Calculated properties

GGA-PBE gives the thallium vanadium selenide Tl3VSe4 (I-43m) a static dielectric constant ε_0 of 23.7. GGA-PBEsol gives ZnAl2SiN4 (Pm) a formation enthalpy of -1.14 eV per atom.